Simulation summary

BaTeO3 in P21/c by r2SCAN meta-GGA → electronic dielectric constant 3.38, lattice contribution to the static dielectric constant 6.05, refractive index 1.84, n_max − n_min 0.105, below-bandgap Fresnel reflectance 0.087, αe 10.4 Å³ per formula unit